DFT results

Q: What does Eliashberg theory (on r2SCAN's linear response, with PBEsol's spin-orbit correction) give for orthorhombic Sc6MgIr5 (Immm, orthorhombic)?
A: The electronic heat capacity coefficient calculated with r2SCAN, after any correction for spin-orbit interaction is 9.88 mJ/(mol K²), the anisotropic Migdal–Eliashberg critical temperature T_c (r²SCAN, SOC-corrected where applicable) is 0.0 K, the electron-phonon coupling strength is 0.13, the superconducting transition temperature from isotropic Eliashberg theory is 0.0 K, the λ⟨ω²⟩ (r2SCAN, with any SOC correction) is 91 meV² and the logarithmic average phonon frequency ω_log in r2SCAN, including any spin-orbit correction is 20.7 meV.

Q: What does Eliashberg theory (on r2SCAN's linear response, with PBEsol's spin-orbit correction) give for tetragonal Li3Ba2AgBi4 (P-4m2, tetragonal)?
A: The electronic heat capacity coefficient calculated with r2SCAN, after any correction for spin-orbit interaction is 11.46 mJ/(mol K²), the anisotropic Migdal–Eliashberg critical temperature T_c (r²SCAN, SOC-corrected where applicable) is 1.0 K, the electron-phonon coupling strength is 0.41, the superconducting transition temperature from isotropic Eliashberg theory is 0.2 K, the intrinsic London penetration depth from r²SCAN, with any correction for spin-orbit coupling is 66 nm and the r2SCAN superconducting coherence length in the clean limit, including any spin-orbit correction is 4064 nm.

Q: What does Eliashberg theory (on r2SCAN's linear response, with PBEsol's spin-orbit correction) give for A15 W3Si?
A: The electronic heat capacity coefficient calculated with r2SCAN, after any correction for spin-orbit interaction is 5.41 mJ/(mol K²), the anisotropic Migdal–Eliashberg critical temperature T_c (r²SCAN, SOC-corrected where applicable) is 1.1 K, the λ_ep (r2SCAN, with any SOC correction) is 0.47, the isotropic Eliashberg T_c (r2SCAN, SOC-corrected where applicable) is 1.1 K, the intrinsic London penetration depth from r²SCAN, with any correction for spin-orbit coupling is 42 nm and the r2SCAN superconducting coherence length in the clean limit, including any spin-orbit correction is 606 nm.

Task: estimate the Eliashberg theory (on r2SCAN's linear response, with PBEsol's spin-orbit correction) result for Nb3Te (Pm-3n).
Answer: electronic heat capacity coefficient calculated with r2SCAN, after any correction for spin-orbit interaction 7.82 mJ/(mol K²), anisotropic Migdal–Eliashberg critical temperature T_c (r²SCAN, SOC-corrected where applicable) 3.9 K, electron-phonon coupling strength 0.626, isotropic Eliashberg T_c (r2SCAN, SOC-corrected where applicable) 3.8 K, relative width of the superconducting gap distribution on the Fermi surface in r2SCAN, with any spin-orbit coupling correction 31 % and intrinsic London penetration depth from r²SCAN, with any correction for spin-orbit coupling 56 nm

Q: What does r2SCAN with the coupling to phonons give for cubic MgRh3H (Pm-3m, cubic)?
A: The electronic heat capacity coefficient calculated with r2SCAN, after any correction for spin-orbit interaction is 6.92 mJ/(mol K²).

Task: estimate the r2SCAN with the coupling to phonons result for orthorhombic YRhGa (Pnma, orthorhombic).
Answer: electronic heat capacity coefficient calculated with r2SCAN, after any correction for spin-orbit interaction 6.51 mJ/(mol K²)

Task: estimate the Eliashberg theory (on r2SCAN's linear response, with PBEsol's spin-orbit correction) result for cubic Nb3W (Fm-3m, cubic).
Answer: electronic heat capacity coefficient calculated with r2SCAN, after any correction for spin-orbit interaction 17.49 mJ/(mol K²), anisotropic Migdal–Eliashberg critical temperature T_c (r²SCAN, SOC-corrected where applicable) 5.7 K, electron-phonon coupling strength 0.78, superconducting transition temperature from isotropic Eliashberg theory 5.5 K, relative width of the superconducting gap distribution on the Fermi surface in r2SCAN, with any spin-orbit coupling correction 31 % and intrinsic London penetration depth from r²SCAN, with any correction for spin-orbit coupling 31 nm

Task: estimate the r2SCAN with the coupling to phonons result for Sc2ZrCo (Pnma).
Answer: electronic heat capacity coefficient calculated with r2SCAN, after any correction for spin-orbit interaction 15.27 mJ/(mol K²)